Simulation summary

crystal  system  functional  remark  ¹⁷O isotropic hfcc [MHz]  principal ¹⁷O hyperfine coupling constant of smallest magnitude [MHz]  oxygen-17 principal hyperfine parameter A of intermediate magnitude [MHz]  principal ¹⁷O hyperfine coupling constant of largest magnitude [MHz]
amorphous InGaZnO4 cooled from the melt at 3 K/ps  O atom (neighbours Ga at 1.90 Å (which has 3 O), Zn at 1.95 Å (4 O), Zn at 2.00 Å (4 O), Zn at 2.05 Å (4 O); 2.84 Å from the defect) at an O vacancy (charge +1; the missing O was bonded to 1 Ga and 3 Zn; nearest metals Ga at 1.9 Å, Zn at 2.1 Å, Zn at 2.8 Å, Zn at 3.1 Å and Ga at 3.3 Å)  HSE06 on r2SCAN geometries  not checked against measurements; a learned potential made the glass; it may ionize in a larger cell; this form is never the stable one in HSE06  -68.3  -56.2  -56.6  -92.3